Simulation summary

Formula; Space group; Case; Theory; Remark; Result
α-Ga2O3; R-3c; Cr on Ga's site, neutral, 3 unpaired electrons, 1e20 defects/cm³; HSE06 (partly with r2SCAN force constants) + T-matrix and Boltzmann transport; "the same calculation in r2SCAN missed its lab check; leaves out scattering by the defect's spin or reorientation"; "average rate of phonon scattering by defects at 1.5 THz from bond-stiffness changes alone 0.14 ns⁻¹; average rate of phonon scattering by defects at 2 THz from bond-stiffness changes alone 0.45 ns⁻¹; average rate of phonon scattering by defects at 3 THz from bond-stiffness changes alone 2.4 ns⁻¹; average rate of phonon scattering by defects at 4 THz from bond-stiffness changes alone 12 ns⁻¹; average rate of phonon scattering by defects at 6 THz from bond-stiffness changes alone 18 ns⁻¹; average rate of phonon scattering by defects at 8 THz from bond-stiffness changes alone 15 ns⁻¹"
wurtzite GaN; -; Pt substitutional on Ga (Pt_{Ga}), charge -1, 2 unpaired electrons, no free-carrier scattering, 1e20 defects/cm³; PBEsol (partly with r2SCAN force constants) + T-matrix and Boltzmann transport; "the same calculation in r2SCAN missed its lab check on dopants that give free carriers; the defect's scattering is probably a little low; leaves out scattering by the defect's spin or reorientation"; "average rate of phonon scattering by defects at 1 THz from bond-stiffness changes alone 3.9 ns⁻¹; average rate of phonon scattering by defects at 1.5 THz from bond-stiffness changes alone 93 ns⁻¹; average rate of phonon scattering by defects at 2 THz from bond-stiffness changes alone 310 ns⁻¹; average rate of phonon scattering by defects at 3 THz from bond-stiffness changes alone 45 ns⁻¹; average rate of phonon scattering by defects at 4 THz from bond-stiffness changes alone 84 ns⁻¹; average rate of phonon scattering by defects at 6 THz from bond-stiffness changes alone 67 ns⁻¹"
rhombohedral ZnInGaO4; R3m, rhombohedral; Ti substitutional on In (Ti_{In}), ordered model, charge +1, no free-carrier scattering, 1e20 defects/cm³; PBEsol (partly with r2SCAN force constants) + T-matrix and Boltzmann transport; "the same calculation in r2SCAN missed its lab check on dopants that give free carriers; the defect's scattering is probably a little low; the real, disordered material conducts heat much less well"; "average rate of phonon scattering by defects at 1.5 THz from bond-stiffness changes alone 0.82 ns⁻¹; average rate of phonon scattering by defects at 2 THz from bond-stiffness changes alone 6.6 ns⁻¹"
zincblende AlAs; -; B substitutional on As (B_{As}), neutral, 2 unpaired electrons, 1e20 defects/cm³; PBEsol (partly with r2SCAN force constants) + T-matrix and Boltzmann transport; "the same calculation in r2SCAN missed its lab check; leaves out scattering by the defect's spin or reorientation; rough, as its electronic state depends on the k-points; sensitive to a small gap between the defect's levels"; "average rate of phonon scattering by defects at 0.5 THz from bond-stiffness changes alone 0.13 ns⁻¹; average rate of phonon scattering by defects at 1 THz from bond-stiffness changes alone 3.1 ns⁻¹; average rate of phonon scattering by defects at 1.5 THz from bond-stiffness changes alone 31 ns⁻¹; average rate of phonon scattering by defects at 2 THz from bond-stiffness changes alone 81 ns⁻¹; average rate of phonon scattering by defects at 3 THz from bond-stiffness changes alone 94 ns⁻¹; average rate of phonon scattering by defects at 4 THz from bond-stiffness changes alone 58 ns⁻¹"